Calculated properties

| Crystal | Case | Theory | Remark | Surface segregation energy from a substitutional site in bulk Ru, solute left at its as-cleaved site (negative if bound) [eV] |
|---|---|---|---|---|
| Rh at the [1-210](10-12) STGB in hcp Ru (tilt axis [1-210], boundary plane (10-12)) | one solute atom per 0.69 nm² | r2SCAN | not checked against measurements | -0.16 |